Simulation summary

[PBE+D3] α-TeO2 in P41212: lattice constant a = 4.865 Å, lattice constant c = 7.536 Å [observed: a = 4.81, c = 7.613 Å (paratellurite, tetragonal)]